Simulation summary

## a-InGaZnO<sub>4</sub> model prepared by cooling at 270 K/ps, In atom (bonded to 6 O; 3.76 Å from the defect) at an O vacancy holding one H (charge +1; as H on metal; the missing O was bonded to 2 In and 2 Zn; nearest metals In at 1.9 Å, In at 2.4 Å, Zn at 2.8 Å, Zn at 2.8 Å and Zn at 3.0 Å)
r2SCAN results
remark: such values missed their lab check, which had only other elements; a learned potential made the glass; the sign means little, as η is near 1
QCC C_Q for In-115: 231 MHz
quadrupolar asymmetry parameter η<sub>Q</sub>: 0.94